Simulation summary

| Formula | System | Theory | Si-F Wiberg bond order (bond to the leaving group) | Intrinsic atomic orbital charge on the central Si [e] | Intrinsic atomic orbital charge on the leaving F [e] |
|---|---|---|---|---|---|
| first intermediate in the aqueous cleavage of the Si-F bond of Si(OH)F2-F by water (helped by HF) | 3 further explicit waters, etchant at 1 mol/L, associative path; at this point: adduct | ωB97M-V/SMD//B3LYP-D4 | 0.60 | 2.04 | -0.60 |
| second transition state in the aqueous cleavage of the Si-F bond of Si(OSiH3)(OH)2-F (a cluster model of fluorinated SiO2) by OH⁻ | 3 further explicit waters, etchant at 1 mol/L, associative path; at this point: Si-F breaks | ωB97M-V/SMD//B3LYP-D4 | 0.23 | 1.90 | -0.66 |
| intermediate in the aqueous cleavage of the Si-F bond of Si(OH)3-F by HO2⁻ (keeping its O-O bond) | 3 further explicit waters, etchant at 1 mol/L, associative path; at this point: adduct | ωB97M-V/SMD//B3LYP-D4 | 0.49 | 1.91 | -0.66 |
| third transition state in the aqueous cleavage of the Si-F bond of Si(OSiH3)2(OH)-F (a cluster model of fluorinated SiO2) by water | 3 further explicit waters, in pure water, associative path; at this point: Si-F breaks and 2 H transfers | ωB97M-V/SMD//B3LYP-D4 | 0.24 | 1.90 | -0.62 |
| second transition state in the aqueous cleavage of the Si-F bond of Si(OH)3-F by water (helped by H3PO4) | 3 further explicit waters, etchant at 1 mol/L, associative path; at this point: H transfer | ωB97M-V/SMD//B3LYP-D4 | 0.52 | 1.92 | -0.64 |